DFT results

1. La6P5(131) slab (C2/m, monoclinic), terminated by La6P5 over La6P5: r²SCAN+rVV10 work function φ 2.83 eV